According to r2SCAN meta-GGA, tetragonal Au4TiLa2O2 (I4/mmm) has a max. atomic moment of 0.61 μB, a saturation magnetization of 0.00 T, an absolute spin polarisation at the Fermi level of 0.00 % and an energy gain of the FM state over the most stable alternative spin configuration of -10 meV per magnetic atom. According to r2SCAN meta-GGA, tetragonal AlMn3LaN4 (P42/m) has a max. atomic moment of 3.47 μB, a saturation magnetization of 0.00 T, an absolute spin polarisation at the Fermi level of 0.00 % and an energy gain of the FM state over the most stable alternative spin configuration of -372 meV per magnetic atom. According to r²SCAN+U+rVV10, NiMo2O7 (P21/c) has a max. atomic moment of 1.67 μB, a saturation magnetization of 0.00 T and an energy gain of the FM state over the most stable alternative spin configuration of -8 meV per magnetic atom. At the r2SCAN meta-GGA level, tetragonal Zr2PaThSb2 (I4mm) shows a max. atomic moment of 0.86 μB, a saturation magnetization of 0.00 T, an absolute spin polarisation at the Fermi level of 0.00 % and an energy gain of the FM state over the most stable alternative spin configuration of -23 meV per magnetic atom. At the r2SCAN meta-GGA level, tetragonal IrBaRa2O6 (I4/m) (remark: the magnetic order is undecided) shows a max. atomic moment of 1.20 μB, a saturation magnetization of 0.04 T and an energy gain of the FM state over the most stable alternative spin configuration of -30 meV per magnetic atom. According to r²SCAN+rVV10, Ag4Mn3V5S16 (P1) has a max. atomic moment of 3.36 μB, a saturation magnetization of 0.40 T, an absolute spin polarisation at the Fermi level of 100 % and an energy gain of the FM state over the most stable alternative spin configuration of 18 meV per magnetic atom. At the r2SCAN meta-GGA level, tetragonal Ir5Ni2Fe9 (P4/mmm) shows a max. atomic moment of 3.27 μB, a saturation magnetization of 1.93 T, an absolute spin polarisation at the Fermi level of 74 % and an energy gain of the FM state over the most stable alternative spin configuration of 21 meV per magnetic atom. According to r2SCAN meta-GGA, ThTi6N2 (C2/m) (remark: the magnetic order is undecided) has a max. atomic moment of 0.12 μB, a saturation magnetization of 0.04 T, an absolute spin polarisation at the Fermi level of 2 % and an energy gain of the FM state over the most stable alternative spin configuration of 0.0 meV per magnetic atom. According to r2SCAN meta-GGA, trigonal Cr3Sc2S12 (P321) (remark: the magnetic order is undecided) has a max. atomic moment of 2.84 μB, a saturation magnetization of 0.29 T and an energy gain of the FM state over the most stable alternative spin configuration of 0.0 meV per magnetic atom. According to r²SCAN+U, triclinic WNiCu2O5 (P-1) has a max. atomic moment of 1.70 μB, a saturation magnetization of 0.00 T and an energy gain of the FM state over the most stable alternative spin configuration of -6 meV per magnetic atom. According to r²SCAN+rVV10, trigonal WSnHfSe6 (P-31m) (remark: the magnetic order is undecided) has a max. atomic moment of 0.81 μB, a saturation magnetization of 0.00 T, an absolute spin polarisation at the Fermi level of 0.00 % and an energy gain of the FM state over the most stable alternative spin configuration of -1 meV per magnetic atom. According to r²SCAN+U, orthorhombic FeLi2F4 (Cmmm) (remark: the magnetic order is undecided) has a max. atomic moment of 3.60 μB, a saturation magnetization of 0.00 T and an energy gain of the FM state over the most stable alternative spin configuration of 0.0 meV per magnetic atom. According to r2SCAN meta-GGA, cubic RuTi2Si (Fm-3m) has a max. atomic moment of 0.68 μB, a saturation magnetization of 0.00 T, an absolute spin polarisation at the Fermi level of 0.00 % and an energy gain of the FM state over the most stable alternative spin configuration of -17.5 meV per magnetic atom. At the HSE06 hybrid DFT level, tetragonal IrMgSr2O6 (I4/m) shows a max. atomic moment of 1.22 μB, a saturation magnetization of 0.00 T and an energy gain of the FM state over the most stable alternative spin configuration of -48 meV per magnetic atom. At the DFT (PBEsol) level, triclinic Au2Bi2YEuCeCaO12 (P1) (remark: the magnetic order is undecided) shows a max. atomic moment of 6.07 μB, a saturation magnetization of 0.25 T, an absolute spin polarisation at the Fermi level of 77 % and an energy gain of the FM state over the most stable alternative spin configuration of 0.0 meV per magnetic atom. At the r²SCAN+rVV10 level, trigonal AlTiAs2 (P3m1) (remark: the magnetic order is undecided) shows a max. atomic moment of 0.72 μB, a saturation magnetization of 0.00 T, an absolute spin polarisation at the Fermi level of 0.00 % and an energy gain of the FM state over the most stable alternative spin configuration of -3 meV per magnetic atom. At the DFT (PBEsol) level, tetragonal AlZnRu4CrMo (P4/mmm) shows a max. atomic moment of 1.35 μB, a saturation magnetization of 0.00 T, an absolute spin polarisation at the Fermi level of 0.00 % and an energy gain of the FM state over the most stable alternative spin configuration of -12 meV per magnetic atom. At the r2SCAN meta-GGA level, hexagonal Al12ScNi7Be2NaO36 (P-6) (remark: the magnetic order is undecided) shows a max. atomic moment of 1.99 μB, a saturation magnetization of 0.09 T and an energy gain of the FM state over the most stable alternative spin configuration of 0.0 meV per magnetic atom. At the r2SCAN meta-GGA level, trigonal Ga6Mn2P (P3m1) (remark: the magnetic order is undecided) shows a max. atomic moment of 4.01 μB, a saturation magnetization of 0.25 T and an absolute spin polarisation at the Fermi level of 28 %. According to r2SCAN meta-GGA, orthorhombic Sc4O (Cmce) (remark: the magnetic order is undecided) has a max. atomic moment of 0.23 μB, a saturation magnetization of 0.30 T, an absolute spin polarisation at the Fermi level of 50 % and an energy gain of the FM state over the most stable alternative spin configuration of 3 meV per magnetic atom. According to r²SCAN+U, ZnPdV2O6 (C2/m) (remark: the magnetic order is undecided) has a max. atomic moment of 0.72 μB, a saturation magnetization of 0.18 T and an energy gain of the FM state over the most stable alternative spin configuration of 0.0 meV per magnetic atom. According to HSE06 hybrid DFT, Cd3MnFe4Ga4S16 (P1) (remark: the magnetic order is undecided) has a max. atomic moment of 4.32 μB, a saturation magnetization of 0.09 T and an energy gain of the FM state over the most stable alternative spin configuration of -303 meV per magnetic atom. At the r²SCAN+rVV10 level, monoclinic AuPdGd2Se5 (P21/m) (remark: the magnetic order is undecided) shows a max. atomic moment of 7.01 μB, a saturation magnetization of 0.00 T, an absolute spin polarisation at the Fermi level of 0.00 % and an energy gain of the FM state over the most stable alternative spin configuration of -3 meV per magnetic atom. At the r2SCAN meta-GGA level, monoclinic Sr5As3 (C2/m) (remark: the magnetic order is undecided) shows a max. atomic moment of 0.05 μB, a saturation magnetization of 0.04 T and an absolute spin polarisation at the Fermi level of 40 %. At the r2SCAN meta-GGA level, trigonal Cr3MgTe6 (P-31m) shows a max. atomic moment of 3.44 μB, a saturation magnetization of 0.37 T, an absolute spin polarisation at the Fermi level of 80 % and an energy gain of the FM state over the most stable alternative spin configuration of 60 meV per magnetic atom. At the r²SCAN+rVV10 level, Cs2TlMnCl6 (Fm-3m) (remark: the magnetic order is undecided) shows a max. atomic moment of 3.96 μB, a saturation magnetization of 0.00 T, an absolute spin polarisation at the Fermi level of 0.00 % and an energy gain of the FM state over the most stable alternative spin configuration of -2 meV per magnetic atom. According to r2SCAN meta-GGA, rhombohedral Ru4Cr (R-3m) has a max. atomic moment of 2.58 μB, a saturation magnetization of 0.00 T, an absolute spin polarisation at the Fermi level of 0.00 % and an energy gain of the FM state over the most stable alternative spin configuration of -212 meV per magnetic atom. At the r2SCAN meta-GGA level, monoclinic Zr3MnN5 (C2/m) (remark: the magnetic order is undecided) shows a max. atomic moment of 3.34 μB, a saturation magnetization of 0.08 T, an absolute spin polarisation at the Fermi level of 48 % and an energy gain of the FM state over the most stable alternative spin configuration of -43 meV per magnetic atom. According to r²SCAN+rVV10, monoclinic Mn3As2 (C2/m) (remark: the magnetic order is undecided) has a max. atomic moment of 4.04 μB, a saturation magnetization of 0.55 T, an absolute spin polarisation at the Fermi level of 27 % and an energy gain of the FM state over the most stable alternative spin configuration of -105.8 meV per magnetic atom. At the r2SCAN meta-GGA level, orthorhombic InZn2Co (Pnma) shows a max. atomic moment of 1.14 μB, a saturation magnetization of 0.00 T, an absolute spin polarisation at the Fermi level of 0.00 % and an energy gain of the FM state over the most stable alternative spin configuration of -19 meV per magnetic atom. At the r2SCAN meta-GGA level, orthorhombic Co2CrNb (Cmcm) shows a max. atomic moment of 2.63 μB, a saturation magnetization of 1.13 T, an absolute spin polarisation at the Fermi level of 75 % and an energy gain of the FM state over the most stable alternative spin configuration of 33 meV per magnetic atom. According to r2SCAN meta-GGA, LaHfCoSi (Amm2) has a max. atomic moment of 1.30 μB, a saturation magnetization of 0.23 T, an absolute spin polarisation at the Fermi level of 64 % and an energy gain of the FM state over the most stable alternative spin configuration of 18 meV per magnetic atom.